PBEsol predicts that a (111) film of Fe (iron) (around 12 angstroms thick, outermost iron swapped out for manganese) has a spin polarization near the Fermi level of 19.08 % and a largest single-site spin moment (m_max) of 3.316 μB.
PBEsol gives the (010) surface of Cu3Ni (space group C2/m) (slab thickness = 3.8 Å) a spin polarization near the Fermi level of -25.11 % and a largest single-site spin moment (m_max) of 0.476 μB.
PBEsol predicts that the (11-20) surface of NiFe (space group P-6m2) (8.6 Å film) (remark: doubtful) has a spin polarization near the Fermi level of -70.64 %.
PBE predicts that beta-TiCl3 (space group P63/mcm) (remark: doubtful: the k-mesh, or the interpolation on it, may be too coarse) has a spin polarization near the Fermi level of 35.26 % and a largest single-site spin moment (m_max) of 0.115 μB.